Simulation summary

| formula | symmetry | case | method | remark | result | expt. |
|---|---|---|---|---|---|---|
| trigonal CoRhSrO6 | P312 | neutral vacant O site, 27-atom supercell | HSE06 | - | density of states within about 0.4 eV of the Fermi level 0.013 states/eV per atom; net spin moment of the cell 6 μB; largest spin moment on one atom 1.028 μB | - |
| Ti6NO | R-3 | - | HSE06 | - | density of states within about 0.4 eV of the Fermi level 0.380 states/eV per atom | - |
| hexagonal Hg(10-11) | P6_3/mmc | d_slab = 10.0 Å | mBEEF | - | work function 4.44 eV | Hg (solid, R-3m): work function 4.43 eV (polycrystal, 173 K) |
| monoclinic Pt3Co8(100) | C2/m | d_slab = 3.9 Å | r2SCAN+rVV10 | doubtful: it includes the strain energy of another functional's geometry | surface energy 2.68 J/m2 | - |